DFT results

We ran r²SCAN on interstitial H in W2C (P-31m) (most stable site, H next to 6 W and 2 C) and found that its minimum H-W distance is 2.12 Å, its minimum H-C distance is 2.42 Å and its distance between the H atom and the closest W site of the perfect lattice is 2.11 Å.
When a hydrogen interstitial defect (Hᵢ) in W (Pm3̄n, #223) (other low-energy H position, CN = 4 (W), 1.75 Å to the nearest regular W lattice site) is calculated with r²SCAN, the minimum H-W distance is 1.81 Å.
When H trapped at a vacancy of C in WC (P-6m2) (H next to 6 W and 8 C) is calculated with r²SCAN, the minimum H-W distance is 2.24 Å, the minimum H-C distance is 2.83 Å and the distance from H to the nearest ideal C lattice site (vacant) is 0.00 Å.